First-principles data

bare m-HfO2(-111) surface, Cl atom (bonded to Mo, and to Hf of the surface; one of 2 alike) of intact adsorbed MoO2Cl2, adsorption density 0.76 nm⁻² | HSE06 ΔSCF on r2SCAN+rVV10 geometries (remark: its lab check passed, but had no case like this) | core-level Cl 2p3/2 binding energy (from the vacuum level of the adsorbate-free surface, calibrated to one measured line): 203.95 eV
O-terminated TiN(111) (1 ML of O on the sites of the next N layer, with H on one third of the O atoms), Cl atom (bonded to Al; accepting an H bond from O; one of 3 alike) of intact adsorbed AlCl3, adsorption density 1.08 nm⁻² | r2SCAN ΔSCF on r2SCAN+rVV10 geometries (remark: its lab check passed, but had no case like this; an idealized termination) | core-level Cl 2p3/2 binding energy (from the Fermi level, calibrated to one measured line): 199.62 eV